Calculated properties

Crystal; Space group; Theory; Result
Na2Al2As3; P21/c; r2SCAN + SOC; "valence spin splitting 0.00 meV; valence spin splitting coefficient α 0.00 eV Å; conduction spin splitting 0.00 meV; conduction spin splitting coefficient α 0.00 eV Å"
Ag5Al; C2/m; r²SCAN; "nearest neighbours (Ag–Ag) 2.80 Å; nearest neighbours (Ag–Al) 2.86 Å"
FeSnWO6; C2/c, monoclinic; r2SCAN+U shifted to the HSE06 gap; "calculated onset above band gap 0.09 eV; onset of direct absorption at 10 per μm 2.57 eV; direct absorption at 589 nm 2.5 per μm; efficiency of an ideal solar cell 0.5 μm thick by direct absorption 22.2 %"
Sc4Au2ZnGa; R-3m, rhombohedral; r²SCAN; "field gradient Vzz (Zn) -0.72 ×10²¹ V/m²; field gradient's asymmetry (Zn) 0.00; quadrupole coupling size (Zn) 2.12 MHz; highest NQR line (Zn) 0.636 MHz; field gradient Vzz (Ga) 0.89 ×10²¹ V/m²; field gradient's asymmetry (Ga) 0.00"
Ba2VSe5; Cm, monoclinic; r2SCAN+rVV10; "permittivity at 633 nm (ε1) 7.9; permittivity at 633 nm (ε2) 5.8"
Rb2GdP2S7; C2, monoclinic; r2SCAN+rVV10; volume 27 Å³/atom
Ti4CuZn5; P4/mmm, tetragonal; r²SCAN; "elastic constant (C11) 198 GPa; elastic constant (C12) 59.9 GPa; elastic constant (C13) 94.1 GPa; elastic constant (C33) 169 GPa; elastic constant (C44) 108 GPa; elastic constant (C66) 49.0 GPa"
LaRhPd; Imma, orthorhombic; r²SCAN; "elastic constant (C44) 50.2 GPa; elastic constant (C55) 45.8 GPa; elastic constant (C66) 24.8 GPa"